Simulation summary

crystal & space group & case & method & result & lab value \\
\hline
zinc tin arsenide & R3m & substitutional C impurity at the As site (next to 1 Sn and 3 Zn), 1 in 14 & r2SCAN & cell parameter a 4.078 angstrom; c 20.29 angstrom; mean dopant-site bond length (CN = 4) 2.041 angstrom; per-atom volume change ΔV/V$_0$ -3.862 % & - \\
L12 MnNi$_3$ & Pm$\bar{3}$m & - & PBEsol & cell parameter a 3.509 angstrom; mass density 8.880 g/cm³; average nearest-neighbor distance ⟨d$_{NN}$⟩ 2.481 angstrom; shortest interatomic contact 2.481 angstrom & a = 3.58 Å (cP4) \\